Calculated properties

Task: estimate the r²SCAN result for NaLi2BiBr6 (space group R-3).
Answer: calculated lowest direct bandgap 3.924 eV

Q: What does r²SCAN give for Zn3BeTe4 (space group #6)?
A: The calculated lowest direct bandgap is 2.125 eV.